Calculated properties

## Si-H bond cleavage in SiH(GeH3)(OH)-H (SiGe cluster model) by aqueous HF2⁻, 1 M etchant, 3 more waters treated explicitly, associative channel
ωB97M-V/SMD//B3LYP-D4 results
remark: this method missed its lab check
electronic energy ΔE of the prereaction complex referenced to the free reactants: -40.1 kJ mol⁻¹
relative electronic energy of TS1 (Si–F bond forming, separated reactants = 0): -4.1 kJ mol⁻¹
electronic energy of the adduct intermediate relative to the separated reactants: -28.9 kJ mol⁻¹
electronic energy of the second transition state (Si–H bond breaking with hydrogen transfer) with respect to the isolated reactants: 3.2 kJ mol⁻¹
ΔEel(separated reactants → product complex): -129.9 kJ mol⁻¹

## monoclinic ZrO2, Ti–C complex (TiZr–CO), charge +1, spin 1/2, on the O site with 3 Zr at a mean 2.09 Å, about C1 symmetry, nucleus: Zr with 6 O at 2.04 to 2.28 Å and 1 C at 2.39 Å, 2.39 Å from the atom with the most spin
r2SCAN on HSE06 geometries results
remark: not checked against measurements; this charge is never the stable one; the sign means little, as η is near 1
e²qQ/h (⁹¹Zr): -25.4 MHz

## diamond cubic Si in Fd-3m, Au on Si's site next to Te on Si's site, charge 0, spin 1/2, about Cs symmetry, nucleus: Au with 3 Si at 2.35 to 2.38 Å and 1 Te at 2.75 Å, part of the defect and with the most spin
HSE06 results
Voronoi spin population of the atom: 0.194 electrons
s-orbital spin population in the atom's PAW sphere: -0.004 electrons
net p-electron spin within the atom's projector augmented-wave sphere: 0.088 electrons
Nd↑ − Nd↓ in the atom's PAW sphere: 0.043 electrons

## intermediate in the aqueous cleavage of the Sc-O bond of Sc(OH)2(H2O)-OSi(OH)3 (a cluster model of a silicate of Sc) by HF, 3 further explicit waters, etchant at 1 mol/L, a path on which the metal first binds the new group; at this point: with the bond whole and a new group other than water on the metal
B3LYP-D4/C-PCM results
interatomic distance r(Sc-O) for the bond to the departing group: 2.000 angstrom
new-bond length d(Sc–F): 1.944 angstrom
entering group–reaction centre–leaving group bond angle: 101 degrees

## gas-phase ion-pair formation e⁻ + InCl2(NMe2) → InCl2⁻ + NMe2⁺ (rearranged) + e⁻
ωB97M-V//ωB97X-D3(BJ) results
remark: not checked against measurements
reaction threshold energy from thermochemistry at 0 K: 4.82 eV

## amorphous oxide of In and Ga in the atomic ratio 2:1, O atom (bonded to 4 In; 3.53 Å from the defect) at an O vacancy holding one H (charge +1; as H on metal; the missing O was bonded to 2 In and 1 Ga; nearest metals Ga at 1.9 Å, In at 2.1 Å, In at 2.7 Å, In at 3.3 Å and In at 3.5 Å)
r2SCAN results
remark: not checked against measurements; a learned potential made the glass; without the cell's charged background, about 0.2 eV higher per unit of positive charge; with the core hole its sign may differ
initial-state chemical shift of the O 1s binding energy from its mean in the defect-free film: -0.01 eV
O 1s binding energy shift in the initial-state approximation, relative to the same atom without the defect: 0.03 eV

## wurtzite ZnO with 8.33% Be on the cation sublattice, uniform switching path through layered-hexagonal, (0001) film, ε_biax = -1%, one quasirandom Zn44Be4O48 cell
LDA results
remark: the same calculation in r2SCAN+rVV10 missed its lab check; real films switch at far lower fields
forward-switching intrinsic Ec, from the steepest gradient of the energy–polarization path: 38.8 MV/cm
intrinsic Ec from the steepest slope of the path (backward): 39.4 MV/cm

## ZnO(0001) (wurtzite, hydroxylated, 5.6 bridging OH/nm²), C atom (in C7H19N2Sn; bonded to 3 H and C; one of 2 alike) of the adsorbed product of the step O-H* + Sn(iPr)(NMe2)3 → O-Sn(iPr)(NMe2)2* + HNMe2, adsorption density 0.92 nm⁻²
r2SCAN+rVV10 results
remark: the slab has an unscreened polarization field; the product may have lower forms
length of the shortest carbon–hydrogen bond: 1.09 angstrom
C-H bond length (max): 1.10 angstrom
r(C-C): 1.53 angstrom
vertical offset Δz from the highest non-H atom of the pre-adsorption surface: 4.0 angstrom

## CH3CH2CHC(ads) → CH3CHCHC(ads) + H(ads) on CoSi2(110) with mixed Co/Si termination
r2SCAN+rVV10//rev-vdW-DF2 results
remark: not checked against measurements
surface reaction energy ΔE, each adsorbate in its own cell: -0.16 eV

## N on Si's site with added H near the interface of nitrided SiO2 on 4H-SiC(11-20), 2.3 Å into the 4H-SiC from interface 1
HSE06 results
remark: one site in one model; includes a wider rearrangement of the stack; the passivant doesn't stay bonded at the defect; its depth differs with its charge; not checked against measurements
H binding energy at fixed charge state q = +1 (free-atom reference, positive = bound): 2.07 eV
BE vs. free H atom (EF at 4H-SiC VB edge, positive = bound): 3.39 eV

## Co/Cu(2 ML)/Ru(0001) (single adatom, pseudomorphic film)
transition-state theory on PBEsol with r2SCAN+rVV10's prefactor results
remark: not checked against measurements; the added element's arrangement is assumed; the prefactor is assumed, and may be tenfold off
atomic exchange rate per path, adatom with surface atom, at 25 °C: 1.2e+09 s⁻¹
atomic exchange rate per path, adatom with surface atom, at 100 °C: 6.3e+09 s⁻¹
atomic exchange rate per path, adatom with surface atom, at 250 °C: 4.1e+10 s⁻¹
atomic exchange rate per path, adatom with surface atom, at 400 °C: 1.2e+11 s⁻¹

## the transition state in the aqueous cleavage of the Si-N bond of Si(CH3)3-NHSiH3 (a cluster model of SiCN) by HO2⁻ (keeping its O-O bond), 3 further explicit waters, etchant at 1 mol/L, direct path with no adduct; at this point: Si-O forms, Si-N breaks and H transfer
ωB97M-V/SMD//B3LYP-D4 results
Wiberg bond index (WBI) for the Si-N bond to the departing group: 0.42
partial charge on the central Si from IAO population analysis: 1.46 e
IAO partial charge of the leaving nitrogen atom: -1.05 e
bond order (Wiberg) of the nascent Si–O bond: 0.42

## the aqueous cleavage of the Si-O bond of Si(OSiH3)F2-OSiH3 (a cluster model of SiO2) by acid hydrolysis with H3O⁺, 1 further explicit water, etchant at 1 mol/L, associative path
ωB97M-V/C-PCM//B3LYP-D4 results
remark: this method missed its lab check; with so few waters the barrier may be far off
Gibbs free energy barrier at 25 °C (largest rise from the reactants or any preceding minimum): 112.9 kJ mol⁻¹
log10 of the Eyring rate constant per bond (s⁻¹) at 25 °C and 1 M etchant: -7.0

## the product complex of the gas-phase ligand exchange Rh(CH3)F5 + Al(CH3)3 → Rh(CH3)2F4 + Al(CH3)2F, quartet
ωB97M-V//ωB97X-D3(BJ) results
remark: not checked against measurements; a species has a lower, rearranged form; a species is a high-lying quartet, not what would really form
enthalpy relative to the separated reactants at 298 K: -601.5 kJ mol⁻¹

## gas-phase abstraction by NH2 from Co(tmeda)Cl2, giving Co(CH3N(CH3)CH2CHN(CH3)CH3)Cl2 and NH3, tmeda: tetramethylethylenediamine
ωB97X-D3(BJ) results
remark: spin-contaminated
Hirshfeld charge of Co in the first product: 0.24 e

## I loss from adsorbed ScI3 to give ScI2* and I* on the Al/Sc termination of Al3Sc(111) after preadsorption of 8.6 CH3/nm², simulation cell of 1.16 nm² in the surface plane
rev-vdW-DF2 results
Sc-I separation at the saddle point for the dissociating bond: 4.36 angstrom
ν‡ (magnitude of the imaginary frequency, fixed slab): 12 cm⁻¹
net Bader charge of the adsorbate at the transition state: -0.03 e
ZPVE correction to the forward barrier height: -0.01 eV

## RhSi (rhodium silicide) in P2_13, no. 198, B20 structure, (001)[010] slip system sheared, remaining stresses relaxed
PBEsol results
remark: the same calculation in r2SCAN missed its lab check
ideal shear strength (ISS) taken as the first peak in true stress: 11.1 GPa

## Hf0.5Zr0.5O2 (Pca2₁) doped with Ce at 12.5% of the cation sublattice, film orientation (001), biaxial strain 0%, one Hf14Zr14Ce4O64 SQS, switching path: uniform, polar ↔ spacer layer swap
LDA results
remark: not checked against measurements
energy barrier to polarisation reversal, ΔEb: 32.7 meV per formula unit
energy of the polarization-reversed state with respect to the starting state, for a fixed dopant arrangement: 5.3 meV per formula unit
half the switched polarization along c: 49.5 μC/cm2

## gaseous LaH(iPr)2, name: hydridodiisopropyllanthanum
binary-encounter-Bethe (BEB) theory on G0W0 levels//ωB97X-D3(BJ) results
remark: not checked against measurements
maximum total electron-impact ionization cross section: 26.4 Å²
peak position of the electron-impact ionization cross section: 66 eV

## 4H-SiC in P6_3mc, no. 186, N–As complex (NC–AsSi), global-minimum configuration found for each charge state
HSE06 results
remark: the pair may not be bound; not checked against measurements
transition level ε(2+/1+) measured from the VBM: 1.79 eV
pressure coefficient of the (+2/+1) charge transition level with respect to the valence band edge: 20 meV/GPa
pressure dependence of the (+2/+1) level depth below EC, d(EC − ET)/dP: -18 meV/GPa

## non-crystalline In–Ga–Zn oxide with [In]:[Ga]:[Zn] = 1:2:1, O atom (bonded to 3 Ga and 1 Zn; 3.17 Å from the defect) at an O vacancy (charge +2; the missing O was bonded to 1 In and 2 Ga; nearest metals In at 2.4 Å, Ga at 2.4 Å, Zn at 2.7 Å, Zn at 2.8 Å and Zn at 3.0 Å)
r2SCAN results
remark: such values missed their lab check; a learned potential made the glass; the sign means little, as η is near 1
¹⁷O quadrupolar coupling constant C_Q: -1.61 MHz
quadrupolar asymmetry parameter ηQ: 0.96

## InP (indium phosphide) in F-43m, no. 216, ordered alloy formed by replacing 1 out of every 8 P atoms with Te, neutral In8P7Te supercell, space group F-43m, uniaxial tension along [111], all other stress components relaxed
r2SCAN results
bond distance r_In–P (bond with the largest elongation, ε_tensile = 0%): 2.593 angstrom
bond distance r_In–P (bond with the largest elongation, ε_tensile = 1%): 2.604 angstrom
bond distance r_In–P (bond with the largest elongation, ε_tensile = 2.5%): 2.624 angstrom
bond distance r_In–P (bond with the largest elongation, ε_tensile = 5%): 2.666 angstrom
bond distance r_In–P (bond with the largest elongation, ε_tensile = 7.5%): 2.722 angstrom
bond distance r_In–P (bond with the largest elongation, ε_tensile = 10%): 2.788 angstrom

## amorphous In-Ga-Zn oxide (In:Ga:Zn = 1:3:6), metal with a share of the trapped electrons at an O vacancy holding one H (charge -1; with two electrons trapped on metals)
r2SCAN results
remark: such values missed their lab check; a learned potential made the glass; most sites may ionize in a larger cell; some sites include a lasting rearrangement of the glass; most sites are probably less stable than at charge +1
⁶⁷Zn nuclear quadrupole coupling constant C_Q (mean absolute value, 21 sites with Zn in that position): 25.7 MHz
unsigned ⁶⁷Zn QCC (C_Q), min. over 21 Zn sites: 8.0 MHz
maximum magnitude of the ⁶⁷Zn quadrupolar coupling constant C_Q over 21 sites where that atom is Zn: 49.9 MHz
SD (1σ) of abs(C_Q) for ⁶⁷Zn over 21 Zn sites: 10.8 MHz

## clean Si(001)-2×1, strained by −1.5% in its plane, neutral Ga atom on Si's site, 2.29 nm² cell
r2SCAN+rVV10 results
remark: this method missed its lab check; includes a rearrangement of the surface; may include the trapping of the dopant's carrier
E_seg(9→2), negative = favourable: -0.56 eV

## the gas-phase protolysis Ti(CH3)Cl3 + CH3CH(CH3)OH → Ti(CH3CH(CH3)O)Cl3 + CH4
PW6B95-D3(BJ)//ωB97X-D3(BJ) results
remark: the same calculation in ωB97M-V missed its lab check on activation energies
298 K activation enthalpy for the singlet channel measured from the separated-reactant asymptote: 28.5 kJ mol⁻¹

## monoclinic HfO2 in P2_1/c, no. 14, vacancy–Nb complex (VO–NbHf), q = +1, 4-fold coordinated O site, host O–Hf bond lengths 2.14–2.25 Å
r2SCAN results
remark: the vacancy's electrons may be shared out unevenly
QTAIM charge of a single Hf atom 2.8 Å away from the defect centre: 2.54 e
QTAIM charge of a single O atom 3.0 Å away from the defect centre: -1.25 e
O QTAIM charge (single atom, 3.1 Å from the defect centre, lower-valued of 2 site types there): -1.38 e
Bader charge on a single O atom at 3.1 Å from the defect centre, the higher of 2 distinct values there: -1.30 e
QTAIM charge of a single O atom 3.3 Å away from the defect centre: -1.37 e
QTAIM charge of a single O atom 3.5 Å away from the defect centre: -1.30 e

## the gas-phase dissociative electron attachment e⁻ + GaMe2(nBu) → GaMe2⁻ + nBu
CCSD(T)//ωB97X-D3(BJ) results
remark: not checked against measurements
reaction threshold energy from thermochemistry at 0 K: 2.09 eV

## H:Si0.5Ge0.5(100)-2×1 with both atoms of every dimer singly H-terminated, band of the antisymmetric deformation of CH3 bonded to Si (6 modes per cell) at the reacting site after the step Si-H* + SiMe3(NMe2) → Si-SiMe3* + HNMe2, lateral cell size 1.2 nm²
r2SCAN+rVV10 results
remark: not checked against measurements; one random arrangement of the alloy; the product may have lower forms
absolute IR intensity A per cell (E-field perpendicular to the surface): 7.5 km/mol

## MoI4-then-SiH4 thermal ALD of MoSi2 on Mo/Si-terminated tetragonal MoSi2 (110), doses: 10 Pa for 2 s then 100 Pa for 10 s, with 5 s purges
a mean-field microkinetic model on RPBE//rev-vdW-DF2 (worse than guessing on published processes) results
remark: this model missed its lab check; growth from the precursor alone may be false; self-limited growth
net number of Mo atoms deposited per unit area per cycle at 300 °C: 3.5 atoms/nm²
net number of Si atoms deposited per unit area per cycle at 300 °C: 7.0 atoms/nm²

## dissociation equilibrium [Hg(C3H4N2)(H2O)5]²⁺ ⇄ H⁺ + [Hg(C3H4N2)(OH)(H2O)]⁺ + 3 H2O in aqueous medium, ligand, in any protonation state: imidazole
ωB97M-V/C-PCM//B3LYP-D4 with no outer waters and a literature proton hydration energy results
remark: the same calculation in ωB97M-V/SMD missed its lab check
−log Ka at 25 °C: -4.2

## amorphous oxide of Ga and Zn in the atomic ratio 2:1, O atom (bonded to 3 Ga at 1.85 to 1.95 Å), undefected host, quenched structure no. 5
LAK on r2SCAN geometries results
remark: such values missed their lab check; a learned potential made the glass
¹⁷O quadrupolar coupling constant C_Q: 5.48 MHz

## alpha-cristobalite SiO2 (101) surface carrying 4.9 × 10¹⁴ single silanols/cm², band of the antisymmetric deformation of CH3 bonded to Si (6 modes per cell) at the reacting site before the step O-SiMe3* + Si2Cl6 → O-Si(SiCl3)Cl2* + SiMe3Cl (earlier: SiMe3(NMe2) binds at O-H and loses NMe2 as HNMe2; SiCl3 = trichlorosilyl), lateral cell size 1.6 nm²
r2SCAN+rVV10 results
remark: such values missed their lab check in r2SCAN+rVV10
intensity-weighted band center in the harmonic approximation: 1455 cm⁻¹
harmonic vibrational frequency upon H-to-D isotopic substitution: 1049 cm⁻¹